DFT results

Formula & Space group & Method & Bulk modulus [GPa] \\
\hline
Si3H12GaN & R3m & vdW-DF2 & 9 \\